## bare θ-TaN(0001), ending in Ta, ordered monolayer of the carboxylic acid C19H38O2 (R-COOH → RCOO* + ½ H2, R = octadecyl), 3.84 molecules per nm², 2 per cell
BEEF-vdW on rev-vdW-DF2 geometries results
remark: this kind of calculation missed its lab check; such changes were mostly too negative; a carboxylate has bent over, and binds through its carbon too; a packing with broken molecules is lower, so the layer may not last
WF shift vs. uncoated substrate: -2.26 eV

## H$_{2}$O$_{2}$-mediated oxidation of the Ge–Ge bond of GeH(GeH$_{3}$)(SiH$_{3}$)-GeH$_{3}$ (a molecular model of SiGe) in water, 3 further explicit waters, etchant at 1 mol/L, one-step oxidation
ωB97M-V/SMD//B3LYP-D4 results
remark: this method missed its lab check
Gibbs energy of the transition state relative to the separated reactants (2 Ge-O bonds form, Ge-Ge breaks and O-O breaks, 25 °C): 172.8 kJ/mol

## gas-phase electron-impact process ScCl$_{3}$·py + e⁻ → ScCl$_{3}$⁺ + py + 2 e⁻, py: pyridine
ωB97M-V//ωB97X-D3(BJ) results
remark: not checked against measurements
thermodynamic threshold (T = 0 K): 12.65 eV

## gas-phase abstraction Pt(CH3)3Cp + O → Pt(CH2)(CH3)2Cp + OH
transition-state theory with Eckart tunneling on ωB97M-V//ωB97X-D3(BJ) results
remark: not checked against measurements
log10 of the fraction of collisions leading to reaction at 100 °C (high-pressure limit): -3.3
log10 of the fraction of collisions leading to reaction at 200 °C (high-pressure limit): -3.3
log10 of the fraction of collisions leading to reaction at 300 °C (high-pressure limit): -3.2
log10 of the fraction of collisions leading to reaction at 400 °C (high-pressure limit): -3.2

## gas-phase protolysis Pt(CH3)(cod)I + HI → Pt(cod)I2 + CH4, cod: 1,5-cyclooctadiene
transition-state theory with Eckart tunneling on ωB97M-V//ωB97X-D3(BJ) results
remark: this method missed its lab check on rates
log10 rate constant (cm3 molecule-1 s-1, 100 °C, high-P limit): -22.8
log10 rate constant (cm3 molecule-1 s-1, 200 °C, high-P limit): -21.0
log10 rate constant (cm3 molecule-1 s-1, 300 °C, high-P limit): -19.9
log10 rate constant (cm3 molecule-1 s-1, 400 °C, high-P limit): -19.0

## (100)-oriented Si$_{0.5}$Ge$_{0.5}$ (2×1 reconstruction, starting termination of one H per dimer atom, subsequent HCl uptake of 2.4 nm⁻²), recoil ejection of Cl from the surface, kick along the outward normal to the Cl atom, which has 1 Cl-Si bond to the surface and is outermost, 1.22 nm² cell at 0 K
r2SCAN molecular dynamics results
remark: not checked against measurements
estimated outward kinetic energy of the ejected Cl$_{3}$Si after a recoil of 4.203 eV: 0.08 eV
estimated outward kinetic energy of the ejected Cl$_{3}$Si after a recoil of 6.177 eV: 0.65 eV
estimated outward kinetic energy of the ejected Cl$_{3}$Si after a recoil of 6.517 eV: 0.69 eV

## HfZrO4 [Pc], Cr on Hf's site, polar orthorhombic phase, Hf and Zr in alternate (001) planes, charge -1, spin 3/2, about C1 symmetry, nucleus: Cr with 6 O at 1.94 to 2.21 Å, part of the defect and with the most spin
r2SCAN on HSE06 geometries results
remark: transition-metal guests' couplings missed their lab check; the orbital term is left out, and may be large; in a test radical the isotropic part was over 25% off the all-electron value
isotropic ⁵³Cr hyperfine coupling constant: 28.6 MHz
anisotropic hyperfine constant b of ⁵³Cr (A∥ = a + 2b): 1.34 MHz

## 5-atom aluminum cluster supported on monolayer SnS$_{2}$ in the 1T phase, lowest form found, unreacted with the surface
DFT-PBEsol results
remark: the same calculation in r2SCAN+rVV10 missed its lab check; the intact adatom is only metastable; a larger cell may hold a lower, longer shape; rests on an intact structure that is metastable against reacting with the surface
energy per atom to break the cluster up completely into isolated adatoms on the surface: 0.15 eV
detachment energy of one atom to an isolated adatom: -0.77 eV

## Mo$_{5}$Si$_{3}$ (pentamolybdenum trisilicide) [No. 140], W5Si3-type structure, in shear on (010) along [001], other stresses relaxed
DFT-r2SCAN results
Cauchy shear stress τ under 21% shear deformation: 17.0 GPa
Cauchy shear stress τ under 24.5% shear deformation: 17.3 GPa
Cauchy shear stress τ under 28% shear deformation: 17.0 GPa
Cauchy shear stress τ under 31.5% shear deformation: 14.9 GPa

## loss of one H atom from adsorbed CHCCHCC to the Al/Ru-terminated RuAl(110) surface, leaving CCCHCC* and H*
rev-vdW-DF2 results
stretched C-H bond length in the TS geometry (bond breaking): 1.57 Å
ν‡ (magnitude of the imaginary frequency, fixed slab): 907 cm⁻¹
net Bader charge of the adsorbate at the transition state: -2.40 e
ZPE(TS) − ZPE(reactant state): -0.15 eV

## non-crystalline In–Ga–Zn oxide with [In]:[Ga]:[Zn] = 3:2:1, O atom (bonded to 2 In and 1 Ga; 2.85 Å from the defect) at an O vacancy holding one H (charge +1; as H on metal; the missing O was bonded to 1 In, 1 Ga and 2 Zn; nearest metals Ga at 1.9 Å, Zn at 2.3 Å, In at 2.5 Å, Zn at 2.6 Å and Ga at 3.2 Å)
HSE06 on r2SCAN geometries results
remark: such values missed their lab check; a learned potential made the glass; includes a lasting rearrangement of the glass
¹⁷O NMR quadrupolar coupling parameter C_Q: 5.56 MHz

## 5-layer stack of H-MoTe2 in AbA BcB CaC BcB AbA stacking, sites lettered from the bottom, anions in capitals
r2SCAN+rVV10 results
lattice constant (fixed at the monolayer value): 3.536 Å

## zinc-blende gallium arsenide, point defect Ti$_{Ga}$, charge 0, spin 1/2, about D2d symmetry, nucleus: Ti with 4 As at 2.51 to 2.52 Å, part of the defect and with the most spin
DFT-HSE06 results
remark: transition-metal guests' couplings missed their lab check; the orbital term is left out, and may be large
axial component of the ⁴⁷Ti hyperfine tensor, (A∥ − a$_{iso}$)/2: 14.3 MHz

## Pca2_1 HfO$_{2}$:Ca with 3.12% Ca on the cation sublattice and 1.56% compensating plus 3.12% uncompensated V_O on the O sublattice, stress-free, one quasi-random Hf31CaO61 cell, uniform polarization reversal through the tetragonal structure
HSE06 on r2SCAN+rVV10 geometries results
calculated E$_{gap}$ (at the transition state): 2.5 eV

## 4H-SiC [P63mc], C on Si's site next to Mg on Si's site, 4H polytype, charge 0, spin 1, on the hexagonal site of Si and the quasi-cubic site of Si, about C1 symmetry, nucleus: Mg with 4 C at 2.09 to 2.21 Å, part of the defect, 3.12 Å from the atom with the most spin
DD-PBE0 on HSE06 geometries results
remark: the ground state is unsure
²⁵Mg nuclear quadrupole coupling constant: -9.38 MHz
local spin population from Voronoi analysis: 0.051 electrons

## low-density a-SiO$_{2}$, reaction Si-O + H2 → Si-H + H-O of one molecule with one Si-O bond, at one 1.62 Å bond picked as typical, with the attacked Si bonded to 4 O, and the leaving O to 2 Si at an angle of 129° to the bond
r2SCAN+rVV10 results
remark: barely checked against measurements; the glass is a bond-switching model; probably about 0.2 eV too low, to judge by coupled cluster on molecules
energy of the activated complex relative to the free gas and the bare glass: 2.54 eV
energy barrier relative to the most stable pre-reaction complex at the bond: 2.64 eV